Computed values

GGA-PBEsol run on PdP2O6 [Pmna], +3% strain applied along the [100] axis finished: lowest optical phonon at the zone centre (negative if imaginary) = 51.09 cm⁻¹
HSE12 run on LaYCo [Immm], +1.6% strain applied along the [100] axis finished: density of states within about 0.2 eV of the Fermi level = 0.531 states/eV per atom, energy relative to the unstrained cell = 1.852 meV/atom, uniaxial stress, positive in tension = 1.329 GPa